Calculations on a-Si0.68B0.32OxNy (N/(N+O) = 0.5) with r²SCAN+rVV10 (remark: a learned potential made the glass) yield a high-frequency dielectric constant of 2.95 and a static dielectric constant ε_0 of 5.45.
Calculations on a-Al0.72Ta0.28O1.78 with r²SCAN+rVV10 (remark: a learned potential made the glass) yield a high-frequency dielectric constant of 3.20 and a static dielectric constant ε_0 of 10.6.
With r²SCAN+rVV10, we obtain for amorphous Si54B23Ca18Al5 oxide (remark: a learned potential made the glass) a high-frequency dielectric constant of 2.35 and a static dielectric constant ε_0 of 5.33.
With r²SCAN+rVV10, we obtain for amorphous Zr40La38Ba15Ge7 oxide (remark: a learned potential made the glass) a high-frequency dielectric constant of 4.04 and a static dielectric constant ε_0 of 20.2.
Calculations on a-Zr0.78Ta0.22O2.11 with r²SCAN+rVV10 (remark: a learned potential made the glass) yield a high-frequency dielectric constant of 4.69 and a static dielectric constant ε_0 of 23.9.
With r²SCAN+rVV10, we obtain for a-Hf0.74La0.26OxNy (N/(N+O) = 0.27) (remark: a learned potential made the glass) a high-frequency dielectric constant of 5.11 and a static dielectric constant ε_0 of 24.5.
Calculations on a-Ge21Se35Sn6Te38 with r²SCAN+rVV10 (remark: a learned potential made the glass) yield a high-frequency dielectric constant of 10.9 and a static dielectric constant ε_0 of 19.6.
Calculations on a-Sn0.72Al0.28O1.86 with r²SCAN+rVV10 (remark: a learned potential made the glass) yield a high-frequency dielectric constant of 3.98 and a static dielectric constant ε_0 of 13.5.
Calculations on amorphous Si95Zn5 oxide with r²SCAN+rVV10 (remark: a learned potential made the glass) yield a high-frequency dielectric constant of 2.16 and a static dielectric constant ε_0 of 3.97.
With r²SCAN+rVV10, we obtain for a-Ge13S31Se56 (remark: a learned potential made the glass) a high-frequency dielectric constant of 5.82 and a static dielectric constant ε_0 of 7.10.
Calculations on amorphous Ge21Se68Te11 with r²SCAN+rVV10 (remark: a learned potential made the glass) yield a high-frequency dielectric constant of 7.28 and a static dielectric constant ε_0 of 9.96.
Calculations on a-Ga26Sb20Te54 with r²SCAN+rVV10 (remark: a learned potential made the glass) yield a high-frequency dielectric constant of 14.2 and a static dielectric constant ε_0 of 29.1.